Computed values

Crystal; Method; Closest Si–O contact distance [Å]; Closest Y–O contact distance [Å]
beta-yttrium disilicate; DFT (r2SCAN); 1.62; 2.25